{"formula": "bare Ru(0001) versus amorphous SiO2 with 4.1 OH per nm²", "case": "initial uptake of (1-ethyl-1,4-cyclohexadiene)(ethylbenzene)ruthenium after the inhibitor (dimethylamino)trimethylsilane (100 Pa; a full layer wherever it stays), precursor at 10 Pa", "xc": "transition-state theory on r2SCAN+rVV10 (no better than guessing on published processes)", "remark": "this method missed its lab check on sticking probabilities; first steps on ideal surfaces, not a film's selectivity; one patch of a glass that a learned potential made; the limits are for a further step that takes 1 s or no time; the reference surface relaxed to a lower form; the slab has a lower form; this approach missed its lab check on selectivity; uptake on Ru(0001) is rough; uptake on SiO2 is rough", "lower limit of log10 of the uptake-rate ratio Ru(0001)/SiO₂ at 150 °C": 15.2, "lower limit of log10 of the uptake-rate ratio Ru(0001)/SiO₂ at 250 °C": 12.7, "upper limit of the log10 uptake-rate ratio Ru(0001)/SiO₂ at 150 °C": 18.7, "upper limit of the log10 uptake-rate ratio Ru(0001)/SiO₂ at 250 °C": 16.0}